First-principles data

| compound | symmetry | system | method | remark | result |
|---|---|---|---|---|---|
| Hf3NbO8 | Amm2, orthorhombic | - | WC | doubtful | electronic density of states near the Fermi level (within about 0.4 eV) 0.315 states/eV per atom |
| HfTi2N3 | C2/m, monoclinic | ε_biax = +3% in the (001) plane | PBEsol | - | electronic density of states near the Fermi level (within about 0.4 eV) 0.402 states/eV per atom; average of the two in-plane principal stresses (tension taken as positive) 15.06 GPa |